An isolated sheet of ordered As2S1.5Te1.5 (+3% in-plane biaxial strain) was studied in PBEsol, where its harmonic average of the effective mass of holes over crystal directions equals 0.629 m0, its energy relative to the unstrained structure equals 8.946 meV per atom and its average in-plane stress (tensile positive) equals 1.782 N/m. Within r2SCAN, CoY (Cmcm, no. 63) is found to have a DOS near EF (about ±0.2 eV) of 0.993 states/eV per atom, an average electron speed at the Fermi level of 1.815 10⁵ m/s, a Hill-averaged shear modulus GH of 25.31 GPa, an E_Hill of 68.42 GPa, a Hill-averaged Poisson ratio of 0.352 and a speed of sound (longitudinal, polycrystalline) of 4.261 km s⁻¹.